Calculated properties

Ga-Zn-O in the amorphous phase (Ga:Zn at. ratio 1:2), Zn atom (bonded to 4 O at 1.95 to 2.12 Å), defect-free, quenched sample 4 by r2SCAN with semicore states (remark: such values missed their lab check; a learned potential made the glass) → quadrupole coupling C_Q of ⁶⁷Zn 31.4 MHz
Ga-Zn-O in the amorphous phase (Ga:Zn at. ratio 1:1), Zn atom (bonded to 4 O; 3.69 Å from the defect) at interstitial H (charge +1; as a hydroxyl; nearest metals Ga at 2.3 Å, Zn at 2.4 Å, Zn at 2.5 Å, Ga at 2.7 Å and Ga at 2.8 Å) by HSE06 on r2SCAN geometries (remark: such values missed their lab check; a learned potential made the glass) → quadrupole coupling C_Q of ⁶⁷Zn 29.7 MHz